Simulation summary

r²SCAN+rVV10 predicts that w-AlN has a mass density of 3.28 g/cm3, a ΔE vs. competing phases of -1654 meV/atom and a cohesive energy of 5.95 eV atom⁻¹. Measurements on it find a density of 3.26 g/cm³ (point group 6mm) and a cohesive energy of 266 kcal/mol (atomization energy per formula unit). r²SCAN+rVV10 predicts that Ge3Te2Se [P-3m1] has a mass density of 6.21 g/cm3, a ΔE vs. competing phases of 64 meV/atom and a cohesive energy of 3.38 eV atom⁻¹. r2SCAN meta-GGA gives ScTi₂V₃Ga₃C₃ [Cmc2₁] a mass density of 5.72 g/cm3, a ΔE vs. competing phases of 51 meV/atom, a cohesive energy of 5.57 eV atom⁻¹ and a DOS at the Fermi level of 0.43 per eV per atom. r²SCAN+rVV10 predicts that Cu₂SiTeSe₂ [Cc] has a mass density of 5.52 g/cm3, a ΔE vs. competing phases of 20 meV/atom and a cohesive energy of 3.76 eV atom⁻¹. r²SCAN+rVV10 predicts that LiMgRhSn [F4̄3m] has a mass density of 6.55 g/cm3, a ΔE vs. competing phases of -7 meV/atom, a cohesive energy of 3.73 eV atom⁻¹ and a DOS at the Fermi level of 0.39 per eV per atom. r2SCAN meta-GGA predicts that Pt₃B [P222₁] has a mass density of 17.95 g/cm3, a ΔE vs. competing phases of -21 meV/atom, a cohesive energy of 6.02 eV atom⁻¹ and a DOS at the Fermi level of 0.46 per eV per atom. r²SCAN+U predicts that Mn₈WSi₁₅O₄₀ [P1̄] has a mass density of 4.40 g/cm3 and a ΔE vs. competing phases of 80 meV/atom. r2SCAN meta-GGA predicts that AgUO₂(BO₃) [Pbcm] has a mass density of 6.72 g/cm3, a ΔE vs. competing phases of -30 meV/atom and a cohesive energy of 6.08 eV atom⁻¹. r²SCAN+rVV10 predicts that Al₂SbAs [P4̄m2] has a mass density of 4.03 g/cm3, a ΔE vs. competing phases of 37 meV/atom and a cohesive energy of 3.72 eV atom⁻¹. r2SCAN meta-GGA gives Ta₂CP [P6₃/mmc] a mass density of 12.48 g/cm3, a ΔE vs. competing phases of 23 meV/atom, a cohesive energy of 7.56 eV atom⁻¹ and a DOS at the Fermi level of 0.29 per eV per atom. r²SCAN+rVV10 gives Mg₇Hg₈TcSe₈S₈ [R3m] a mass density of 5.57 g/cm3, a ΔE vs. competing phases of 173 meV/atom and a cohesive energy of 2.98 eV atom⁻¹. r2SCAN meta-GGA predicts that Y₄AgSi₃As₂ [R3̄m] has a mass density of 5.29 g/cm3, a ΔE vs. competing phases of 18 meV/atom, a cohesive energy of 5.02 eV atom⁻¹ and a DOS at the Fermi level of 0.33 per eV per atom.